harmonic transition-state theory on RPBE//rev-vdW-DF2 gives the surface dissociation step NH₂CH₂CH₂N* + * → NHCH₂CH₂N* + H* on Al/Ni-terminated NiAl(110) a log10 of the forward rate constant in s⁻¹ at 200 °C of 2.7, a log10 of the forward rate constant in s⁻¹ at 300 °C of 4.6, a log10 of the forward rate constant in s⁻¹ at 400 °C of 5.9 and a log10(k_rev/s⁻¹) at 300 °C, per site at unit coverages of 5.5.
harmonic transition-state theory on optB88-vdW//rev-vdW-DF2 gives the reaction between an adsorbed hydrogen atom and adsorbed Ru(CH₃CH(CH₂)CH₃)Cl₃ yielding surface-bound RuCl₃ and CH₃CH(CH₃)CH₃ on the aluminum-terminated RuAl(100) surface (remark: the same calculation in rev-vdW-DF2 missed its lab check on barriers; a lower minimum lies just before the saddle) a log10(k_f/s⁻¹) at 200 °C, per site at unit coverages of 8.8, a log10(k_f/s⁻¹) at 300 °C, per site at unit coverages of 9.6 and a log10(k_f/s⁻¹) at 400 °C, per site at unit coverages of 10.2.
optB88-vdW//rev-vdW-DF2 predicts that the reaction Rh(cyclo[CCHCHCHCH])(C2H4)2* → Rh(C2H4)2* + cyclo[CCHCHCHCH]* on Si-terminated MnP-type RhSi(011) (axes b < a < c) (remark: the same calculation in rev-vdW-DF2 missed its lab check; the saddle has no imaginary mode on a rigid slab; the barrier may be too low, as DFT didn't follow the whole path) has an E_a from the adsorbed reactant of 0.86 eV.
DFT-HSE06 gives an O interstitial defect (Oᵢ) in w-AlN (charge -1, spin 1/2, about Cs symmetry, nucleus: Al with 4 N at 1.91 to 1.96 Å and 1 O at 1.95 Å, 1.91 Å from the atom with the most spin, mean of 2 alike) (remark: this charge is never the stable one) a quadrupole coupling constant C_Q(²⁷Al) of -5.45 MHz, a quadrupole asymmetry parameter of 0.21, a Voronoi spin population of the atom of -0.002 electrons, a site-projected net spin of s character (PAW sphere) of -0.001 electrons and a d-orbital spin population in the atom's PAW sphere of 0.001 electrons.